DFT results

DFT (PBEsol) run on CHfOSr (P3m1) (remark: without LO-TO splitting) finished: highest Γ-point phonon frequency = 592 1/cm
DFT (PBE) run on Cu2KNbSe4 (Ama2), -2.4% biaxial strain in (001), no Poisson relaxation (remark: doubtful) finished: direction-averaged hole mass mh (harmonic mean) = 1.000 mₑ
hybrid DFT (HSE06) run on C2CuInO6 (R-3) finished: calculated energy band gap = 2.09 eV
optB88-vdW run on C2GeSn3 (Imm2) finished: density of states within about 0.2 eV of the Fermi energy = 0.079 states/eV per atom
DFT (PBEsol) run on HgMgTe2 (P4/mmm) (remark: doubtful) finished: average vF = 7.106 10⁵ m/s
SevenNet-0 (machine-learned potential) run on Ba2ScNbO6 (P4/mmm), +1% uniaxial strain along [110] finished: strain energy per atom = 0.963 meV per atom, axial stress under uniaxial loading (tensile positive) = 2.125 GPa
PET-MAD-S 1.6 (machine-learned potential) run on As3In5P2 (Imm2), +1% (010) biaxial strain (remark: without LO-TO splitting) finished: highest Γ-point phonon frequency = 311 1/cm
WC run on Al4AsN3 (Cm) finished: density of states within about 0.2 eV of the Fermi energy = 0.051 states/eV per atom
MACE-MPA-0 (machine-learned potential) run on Co3Fe (P4/mmm), -1% (001) biaxial strain (remark: doubtful: it relaxed to a cell whose proportions differ from the given one's by over 8%) finished: mean atomic volume = 11.3 Å^3/atom
MACE-MPA-0 (machine-learned potential) run on NaCd (Pmmn), +1.2% uniaxial strain along [100] (remark: doubtful: it relaxed to a cell whose proportions differ from the given one's by over 8%) finished: mean atomic volume = 26.5 Å^3/atom
PBE+D3(BJ) run on Cd3SSeTe (P3m1) (remark: doubtful: it includes the strain energy of another functional's geometry) finished: enthalpy of formation = -0.49 eV atom⁻¹
SevenNet-0+D3(BJ) (machine-learned potential) run on BaGe2MgO8Sr2 (P-3m1) finished: C44 = 46.27 GPa, VRH Poisson's ratio = 0.265, vL (polycrystal) = 5.679 km s⁻¹, transverse wave speed cT in a polycrystalline solid = 3.213 km s⁻¹, θD from elastic constants = 440.8 K
Stillinger-Weber (force field) run on Cd6S3SeTe2 (P3m1), +3% biaxial strain in the (11-20) plane finished: strain energy per atom = 15.65 meV per atom, half-trace of the in-plane stress tensor (compression negative) = 2.881 GPa
PBE+D3 run on AlInN2 (P3m1) finished: mean atomic volume = 13.0 Å^3/atom
MACE-MPA-0 (machine-learned potential) run on RuCuAl2 (P4mm) (remark: without LO-TO splitting) finished: highest Γ-point phonon frequency = 348 1/cm
SevenNet-l3i5 (machine-learned potential) run on O8Si2Sr2Zr (P4bm) finished: lowest zone-center optical phonon frequency (negative if imaginary) = -49.10 1/cm